tetragonal (P42/nmc) ZrO2 with Bi on 12.5% of the cation sites and compensating vacancies on 3.12% of the O sites, stress-free, one quasi-random Zr28Bi4O62 cell | r²SCAN+rVV10 (remark: the tetragonal cell is distorted, and is tetragonal only on average) | mean Z* of Bi: 4.61 e | mean Z* of Zr: 5.47 e | mean Z* of O: -2.77 e